formula, space group, theory, Pd–Zn nearest-neighbor distance [Å], Pd–Cu nearest-neighbor distance [Å]
monoclinic Zn2Cu2Pd7, "C2/m, #12", r2SCAN meta-GGA, 2.52, 2.56